{"compound": "β-Si3N4(10-10) with 4.5 NH2 and 4.5 NH per nm², after replacing 4.5 NH2 per nm² by F", "system": "1.32 nm² cell", "method": "r2SCAN+rVV10", "number of broken back bonds in the cell": 0}
{"compound": "gaseous dimethylsilane (SiH2Me2)", "system": "Si atom (bonded to 2 H and 2 C), isolated molecule", "method": "all-electron r2SCAN ΔSCF on r2SCAN+rVV10 geometries", "core-level Si 2p3/2 binding-energy shift (relative to Si bonded to 4 H in gaseous SiH4) [eV]": -0.85}
{"compound": "amorphous In-Zn mixed oxide with a molar In-to-Zn ratio of 5:1", "system": "O atom (of a hydroxyl; neighbours In at 2.23 Å (which has 5 O), In at 2.23 Å (5 O), In at 2.27 Å (6 O); H at 0.988 Å; 0.99 Å from the defect) at interstitial H (charge +1; as a hydroxyl; nearest metals In at 2.6 Å, In at 2.8 Å, In at 2.9 Å, In at 2.9 Å and In at 3.1 Å)", "method": "DFT-r2SCAN", "remark": "not checked against measurements; a learned potential made the glass; without the cell's charged background, about 0.2 eV higher per unit of positive charge; with the core hole its sign may differ", "initial-state O 1s binding-energy shift (relative to its element's mean in the defect-free film) [eV]": 1.20, "initial-state O 1s binding-energy shift (relative to the same atom without the defect) [eV]": 1.33}
{"compound": "sapphire (aluminum(III) oxide)", "system": "C-F pair (CAl–FO), charge +3, spin 1/2, about C1 symmetry, nucleus: O with 3 Al at 1.88 to 2.00 Å, with the most spin", "method": "DD-PBE0 on HSE06 geometries", "isotropic ¹⁷O hyperfine coupling a [MHz]": -59.6, "axial ¹⁷O hyperfine coupling b (A∥ = a + 2b) [MHz]": -125, "quadrupole coupling eQVzz/h of ¹⁷O [MHz]": -12.9, "net spin on the atom (in its Voronoi cell) [electrons]": 0.802}
{"compound": "Pt diffusion along the Cu(111)/Ti-terminated TiN(111) coincidence interface", "system": "matched at 4:3 surface cells, rotated by 30°, TiN strained by -2.4% and -2.4%", "method": "RPBE", "remark": "the same calculation in r2SCAN missed its lab check; an idealized interface", "segregation energy from its most stable site in bulk Cu (negative if bound) [eV]": -0.47}
{"compound": "wurtzite AlN", "space_group": "P63mc", "system": "As on N's site, net spin 2 μB at charge +2 and 1 μB at charge +1", "method": "DFT-r2SCAN", "remark": "the spin is unsure; such barriers missed their lab check, and real ones can be far lower", "classical capture barrier from the configuration-coordinate curves (hole capture at charge +1) [eV]": 0.08, "Marcus capture barrier (hole capture at charge +1) [eV]": 0.08}
{"compound": "beta-Ga2O3 (010) (clean surface)", "system": "surface Ga atom (bonded to 4 O; level with the adsorbate-free surface's top heavy atom; one of 2 alike) beside intact adsorbed acetic acid, coverage 0.73 per nm²", "method": "HSE06 ΔSCF on r2SCAN+rVV10 geometries", "remark": "its lab check passed, but had no case like this; the surface is metastable, as it has a lower form; its calibration, in a metal, may not carry over; at best metastable, as a reacted form is lower; a bond of the surface opens", "core-level Ga 2p3/2 binding energy (from the vacuum level of the adsorbate-free surface, calibrated to one measured line) [eV]": 1123.22}
{"compound": "monoclinic hafnium(IV) oxide", "system": "Al-W pair (AlHf–WHf), charge -1, spin 1, about C1 symmetry, nucleus: Hf with 7 O at 2.03 to 2.26 Å, 3.57 Å from the atom with the most spin", "method": "DD-PBE0 on HSE06 geometries", "remark": "hardly checked against measurements for such a metal; the isotropic part lacks core polarization", "isotropic ¹⁷⁷Hf hyperfine coupling a [MHz]": 5.47, "axial ¹⁷⁷Hf hyperfine coupling b (A∥ = a + 2b) [MHz]": 0.28}
{"compound": "amorphous 3:1:1 indium-gallium-zinc oxide", "system": "O atom (bonded to 2 In and 1 Ga; 3.06 Å from the defect) at an O vacancy with one H 3.6 Å away (charge -1; as H on metal; the missing O was bonded to 3 In; the metals nearest to the vacant site are Ga at 1.7 Å, In at 1.7 Å, In at 2.3 Å, In at 3.1 Å and In at 3.1 Å)", "method": "LAK on r2SCAN geometries", "remark": "such values missed their lab check; a learned potential made the glass; it may ionize in a larger cell; metals trap two of the electrons, and in HSE06 such forms are almost never as stable as charge +1", "quadrupole coupling C_Q of ¹⁷O [MHz]": 4.47}
{"compound": "α-cristobalite SiO2(101) surface with 4.9 Si-CH3 groups per nm²", "system": "etch step (*O)3Si(CH3) + HF(g) + NH3(g) → (*O)3SiF + CH4(g) + NH3(g) (HF replacing CH3, with NH3 as the proton's relay), 1.63 nm² cell", "method": "transition-state theory on rev-vdW-DF2//r2SCAN+rVV10", "remark": "r2SCAN+rVV10 missed its lab check on barriers", "log10 of the rate constant of crossing the barrier in s⁻¹ (from the adsorbed state, 25 °C)": -13.1, "log10 of the rate constant of crossing the barrier in s⁻¹ (from the adsorbed state, 250 °C)": -2.4, "log10 of the rate constant of crossing the barrier in s⁻¹ (from the adsorbed state, 600 °C)": 3.3}
{"compound": "rhombohedral InGaZnO4 (R3m) with Sc substituting for 11.1% of the Ga (1.4×10²¹ dopants per cm³)", "system": "crystal with Ga and Zn in separate layers, periodic array of neutral dopants, at the undoped r2SCAN lattice, no spin-orbit coupling", "method": "TASK on r2SCAN geometries", "remark": "not checked against measurements", "mean energy of the Sc d level in the conduction band (above the valence band edge) [eV]": 6.00, "bottom of the Sc d level in the conduction band (above the valence band edge) [eV]": 5.76, "top of the Sc d level in the conduction band (above the valence band edge) [eV]": 6.28, "filling of the Sc d level in the conduction band [%]": 0.0, "share on Sc of the Sc d level in the conduction band [%]": 67}
{"compound": "amorphous In-Zn mixed oxide with a molar In-to-Zn ratio of 1:3", "system": "O atom (bonded to 5 Zn; 3.78 Å from the defect) at an O vacancy (charge 0; the missing O was bonded to 2 In and 1 Zn; nearest metals Zn at 1.2 Å, In at 1.9 Å, In at 2.1 Å, Zn at 3.2 Å and Zn at 3.4 Å)", "method": "DFT-r2SCAN", "remark": "such values missed their lab check; a learned potential made the glass", "quadrupole coupling C_Q of ¹⁷O [MHz]": 2.91, "field-gradient asymmetry η": 0.35}
{"compound": "elemental silicon (Si)", "system": "Au-Li pair (Au_Si–Li_i), net spin 3 μB at charge +1 and 2 μB at charge 0", "method": "DFT-r2SCAN", "remark": "the spin is unsure", "mass-weighted displacement ΔQ between the charge states (+1/0) [amu^½ Å]": 1.00, "largest displacement of an atom between the charge states (+1/0) [Å]": 0.05}
{"compound": "gas-phase abstraction Ru(acac)2(CO)2 + CH3 → Ru(CH3C(O)CHC(CH2)O)(acac)(CO)2 + CH4", "system": "acac: acetylacetonate", "method": "PBE0-D3(BJ)//ωB97X-D3(BJ)", "remark": "the same calculation in ωB97M-V missed its lab check on transition metals' reaction enthalpies", "reaction enthalpy at 298 K [kJ/mol]": -45.9}
{"compound": "amorphous In-Zn mixed oxide with a molar In-to-Zn ratio of 1:5", "system": "O atom (bonded to 2 In and 1 Zn; to 2 In and 2 Zn without the defect; 2.77 Å from the defect) at an O vacancy holding one H (charge +1; as H on metal; the missing O was bonded to 2 In and 1 Zn; nearest metals Zn at 2.0 Å, In at 2.1 Å, In at 2.5 Å, Zn at 2.8 Å and Zn at 3.2 Å)", "method": "HSE06 on r2SCAN geometries", "remark": "such values missed their lab check; a learned potential made the glass", "quadrupole coupling C_Q of ¹⁷O [MHz]": -2.48}
{"compound": "monoclinic zirconium(IV) oxide", "space_group": "P21/c, no. 14", "system": "Sc-on-Zr substitution (ScZr), charge +1, spin 1, about C1 symmetry", "method": "DFT-HSE06", "remark": "a lower, rearranged state exists", "net spin on all the O atoms [electrons]": 2.07, "net spin on all the Sc atoms [electrons]": -0.01, "net spin on all the Zr atoms [electrons]": -0.06}